pristine monoclinic HfO$_{2}$($\bar{1}$11), N atom (in C2H6N; bonded to 2 C, and to Hf of the surface) of the adsorbed product of the step Sn(NMe2)4 → Sn(NMe2)3* + NMe2*, coverage 0.76 per nm²
functional: r2SCAN ΔSCF on r2SCAN+rVV10 geometries
remark: its lab check passed, but had no case like this; the product may have lower forms
core-level N 1s binding energy (from the vacuum level of the adsorbate-free surface, calibrated to one measured line): 402.13 eV

bare wurtzite ZnO(10-10), surface O atom (bonded to H and 3 Zn; level with the adsorbate-free surface's top heavy atom) beside reacted hexafluoroacetylacetone (enol) (split into C5HF6O2 (on Zn) and H (on O)), coverage 0.75 per nm²
functional: PBEsol ΔSCF on r2SCAN+rVV10 geometries
remark: its lab check passed, but had no case like this; other products may be lower
core-level O 1s binding energy (from the vacuum level of the adsorbate-free surface, calibrated to one measured line): 537.67 eV
core-level O 1s binding-energy shift (relative to the substrate's own line): 2.06 eV

O vacancy with added 2 Cl near the interface of SiO2 on Si(001) (model 2), 0.8 Å into the Si from interface 1
functional: HISS
remark: one site in one model; includes a wider rearrangement of the stack; not checked against measurements
binding energy (positive if bound) relative to 2 free Cl atoms (charge 0 before and after): 5.30 eV
binding energy (positive if bound) relative to 2 free Cl atoms (Fermi level at the VBM of Si): 5.30 eV
binding energy (positive if bound) relative to 2 free Cl atoms (Fermi level at mid-gap of Si): 5.30 eV
binding energy (positive if bound) relative to 2 free Cl atoms (Fermi level at the CBM of Si): 5.30 eV

a-SiO$_{2}$ with OH coverage of 4.1 nm⁻², O atom (in C2H7O2Si; bonded to C and Si; accepting an H bond from O) of the adsorbed product of the step O-SiMe(OMe)2* + H2O → O-SiMe(OH)(OMe)* + MeOH (earlier: SiMe(OMe)3 binds at O-H and loses OMe as MeOH), coverage 0.69 per nm²
functional: PBEsol ΔSCF on r2SCAN+rVV10 geometries
remark: its lab check passed, but had no case like this; one small patch, and a learned potential made the glass; the surface is metastable, as it has a lower form; the product may have lower forms
core-level O 1s binding energy (from the vacuum level of the adsorbate-free surface, calibrated to one measured line): 538.31 eV
core-level O 1s binding-energy shift (relative to the substrate's own line): 0.15 eV

m-zirconia, Ti$_\text{Zr}$–Y$_\text{Zr}$, in its lowest form at each charge
functional: HSE06 hybrid DFT
remark: the pair may not be bound; the supercell may bias an open shell's anisotropy; not checked against measurements
lowest principal value of the elastic dipole (positive if it expands the crystal) (charge -2, Fermi level at the valence band top): 1.5 eV
middle principal value of the elastic dipole (positive if it expands the crystal) (charge -2, Fermi level at the valence band top): 3.4 eV
highest principal value of the elastic dipole (positive if it expands the crystal) (charge -2, Fermi level at the valence band top): 12.6 eV

antipolar orthorhombic (Pbca) ZrO$_{2}$ co-doped with 6.25 cat.% Ba and 12.5 cat.% Ta, stress-free, one quasi-random Zr26Ta4Ba2O64 cell
functional: r2SCAN+rVV10
volume per cation site: 34.21 Å³

H-passivated 4H-SiC(000$\bar{1}$), one H per surface C, after H→I exchange of 3.1 atoms per nm², reaction H(surface) + 1/2 I2(g) → I(surface) + 1/2 H2(g), 0.98 nm² cell
functional: HSE06//r2SCAN+rVV10
remark: r2SCAN+rVV10 missed its lab check on metals; on the hexagonally stacked one of this polytype's two terraces
mean reaction energy (from zero up to this coverage): 0.56 eV

reaction NiCp2* → Ni(Cp)* + (Cp)* on Ni/Si-terminated NiSi(111) precovered with 5.2 Cl per nm², 1.54 nm² cell
functional: RPBE//rev-vdW-DF2
remark: the layer rearranges into a higher form than its reference, and a lower one may exist; the search may have missed a lower arrangement of the layer; DFT didn't follow the whole path; the reactant is unbound in this method, so this means little
activation barrier from the adsorbed reactant: 2.36 eV

H$_{2}$O(ads) → OH(ads) + H(ads) on Ru(0001) at a CH$_{2}$CHCHCH$_{2}$ precoverage of 2.0 nm⁻², 1.02 nm² cell
functional: harmonic transition-state theory on RPBE//rev-vdW-DF2
remark: any barrier to entering the layer is left out
log10 of the reaction probability per collision from the gas (300 °C, if the layer doesn't block it): -8.2

otherwise chlorine-terminated Si(001) 2x1 surface, reaction PH2C(CH3)3(g) → PH2* + C(CH3)3* (dissociative adsorption) at the two atoms of one dimer (bare Si and bare Si), 2.36 nm² cell
functional: HSE06-D3(BJ)//r2SCAN+rVV10
remark: not checked against measurements
adsorption energy before reaction (negative if bound): -2.27 eV
reaction energy (from the separated reactants to the product): -2.63 eV

rhombohedral Al$_{2}$O$_{3}$ (alumina) in R$\bar{3}$c, rhombohedral, cleavage along a (01$\bar{1}$2) plane doped with Sc at Al sites, corundum-type structure, 2.05 Sc per nm² or 1 per 2 primitive cells of the plane, neutral cell, cut between atomic planes 1.35 Å apart, with O outermost on both sides, with Sc on the relaxed surface after cleaving
functional: r2SCAN meta-GGA
Bader charge of Sc: 2.07 e
shortest Sc-O distance: 1.91 Å
height of Sc above the outermost host atom: -0.12 Å

silicon adatom on molybdenum (211)
functional: r2SCAN+rVV10
remark: the slab's magnetism may be an artefact
energy change on exchange with a surface atom: 0.624 eV